Calculated properties

Crystal, Symmetry, Theory, Mean atomic volume [Å3/atom]
monoclinic Ge₂Si₂O₇, #4, r2SCAN meta-GGA, 15.3
tetragonal Ni₄RhBe₄Si, #83, r2SCAN meta-GGA, 9.6